First-principles data

monoclinic MnMgSb2S4Br2 (C2/m, #12) was studied in r2SCAN+rVV10, where its hole DOS mass mdh equals 3.9 m_0, its hole effective density of states (Nv) at room temperature equals 1.9e+20 per cm³ and its ΔE to next VB (same spin) equals 0.09 eV.